Sn2Pd4YMg (R-3m, #166) / MACE-MPA-0 (machine-learned potential) / second-order elastic constant C44 25.37 GPa / Poisson's ratio νH in the Hill approximation 0.368 / longitudinal sound speed in the polycrystalline material 3.963 km/s / polycrystalline shear wave velocity 1.810 km/s / Debye temperature from elastic wave velocities 230.0 K
Al5ZrSc2 (I4/mmm, #139) / SevenNet-0 (machine-learned potential) / second-order elastic constant C44 42.69 GPa / Poisson's ratio νH in the Hill approximation 0.358 / longitudinal sound speed in the polycrystalline material 6.059 km/s / polycrystalline shear wave velocity 2.849 km/s / Debye temperature from elastic wave velocities 361.1 K
Ca2ScPd4Ge3 (P-4m2) / MACE-MPA-0 (machine-learned potential) / second-order elastic constant C44 24.28 GPa / Poisson's ratio νH in the Hill approximation 0.367
Al3PdTa2 (P63/mmc, #194) / PET-OMAD-S (machine-learned potential) / second-order elastic constant C44 93.41 GPa / Poisson's ratio νH in the Hill approximation 0.252 / longitudinal sound speed in the polycrystalline material 5.476 km/s / polycrystalline shear wave velocity 3.154 km/s / Debye temperature from elastic wave velocities 420.2 K
SnHgK2Te4 (I-42m, #121) / r²SCAN / second-order elastic constant C44 8.50 GPa / Poisson's ratio νH in the Hill approximation 0.259 / longitudinal sound speed in the polycrystalline material 2.453 km/s / polycrystalline shear wave velocity 1.399 km/s / Debye temperature from elastic wave velocities 141.3 K
Ga4InP5 (I-4m2, #119) / PET-OMat-S (machine-learned potential) / second-order elastic constant C44 55.71 GPa / Poisson's ratio νH in the Hill approximation 0.249 / HV (empirical estimate) 6.585 GPa / longitudinal sound speed in the polycrystalline material 5.600 km/s / polycrystalline shear wave velocity 3.239 km/s / Debye temperature from elastic wave velocities 382.5 K
AlPdSr2 (R3m, #160) / PET-OMat-S (machine-learned potential) / second-order elastic constant C44 8.04 GPa / Poisson's ratio νH in the Hill approximation 0.381 / longitudinal sound speed in the polycrystalline material 3.670 km/s / polycrystalline shear wave velocity 1.612 km/s / Debye temperature from elastic wave velocities 165.9 K
CuAg3Co3 (R3m, #160) / EAM (force field) / second-order elastic constant C44 39.67 GPa / Poisson's ratio νH in the Hill approximation 0.356 / longitudinal sound speed in the polycrystalline material 4.636 km/s / polycrystalline shear wave velocity 2.189 km/s / Debye temperature from elastic wave velocities 303.9 K
CuAg4Al4 (I4/mmm) / EAM (force field) / second-order elastic constant C44 47.87 GPa / max. Γ phonon freq. (computed cell) 263.6 cm⁻¹ / energy of mixing ΔE_mix (reference states: Cu5Al4 and Ag5Al4, both in space group I4/mmm) 7.853 meV/atom / Poisson's ratio νH in the Hill approximation 0.360 / longitudinal sound speed in the polycrystalline material 4.902 km/s / polycrystalline shear wave velocity 2.290 km/s
WNi2Fe (P4/mmm, #123) / PET-OMat-S (machine-learned potential) / second-order elastic constant C44 154.5 GPa / Poisson's ratio νH in the Hill approximation 0.287
NiTiSrAs2 (I-4m2, #119) / MACE-MPA-0 (machine-learned potential) / second-order elastic constant C44 20.49 GPa / Poisson's ratio νH in the Hill approximation 0.314 / longitudinal sound speed in the polycrystalline material 4.386 km/s / polycrystalline shear wave velocity 2.282 km/s / Debye temperature from elastic wave velocities 277.5 K
In6La (P4/nbm, #125) / MACE-MPA-0 (machine-learned potential) / second-order elastic constant C44 10.92 GPa / Poisson's ratio νH in the Hill approximation 0.379 / longitudinal sound speed in the polycrystalline material 2.983 km/s / polycrystalline shear wave velocity 1.318 km/s / Debye temperature from elastic wave velocities 146.0 K